Within r2SCAN, Nb2Mo3 (I4/mmm) is found to have a product of resistivity and electron mean free path along the c direction of 9.480 10⁻¹⁶ Ω m².
Ag$_2$Au$_3$Sr (P6/mmm) was studied in r2SCAN, where its product of resistivity and electron mean free path along the c direction equals 9.603 10⁻¹⁶ Ω m².
LaSi$_2$ (P6/mmm) was studied in r2SCAN, where its product of resistivity and electron mean free path along the c direction equals 16.77 10⁻¹⁶ Ω m².
Ag2In2SnSb (P-4m2) was studied in r2SCAN, where its product of resistivity and electron mean free path along the c direction equals 13.46 10⁻¹⁶ Ω m².
AuInGa2 (P4/mmm) was studied in r2SCAN, where its product of resistivity and electron mean free path along the c direction equals 8.866 10⁻¹⁶ Ω m².
Al$_4$CuIr (I422) was studied in r2SCAN, where its product of resistivity and electron mean free path along the c direction equals 16.24 10⁻¹⁶ Ω m².
Within PBEsol, BaCdIn$_3$ (I4mm) (remark: doubtful) is found to have a product of resistivity and electron mean free path along the c direction of 26.73 10⁻¹⁶ Ω m².
NiPtSi (P3m1) was studied in r2SCAN, where its product of resistivity and electron mean free path along the c direction equals 11.57 10⁻¹⁶ Ω m².
ordered Ba$_{0.2}$Sr$_{0.8}$ (R$\bar{3}$m) was studied in r2SCAN, where its product of resistivity and electron mean free path along the c direction equals 31.12 10⁻¹⁶ Ω m².
PtCoSi (P4/nmm) was studied in r2SCAN, where its product of resistivity and electron mean free path along the c direction equals 10.72 10⁻¹⁶ Ω m².
Within PBEsol, As$_2$Ga$_3$N (P3m1) (at 3 GPa) is found to have a product of resistivity and electron mean free path along the c direction of 138.8 10⁻¹⁶ Ω m².
Ba$_3$La (P$\bar{6}$m2) (on the lattice of Ba3Sr) was studied in PBEsol, where its product of resistivity and electron mean free path along the c direction equals 33.38 10⁻¹⁶ Ω m².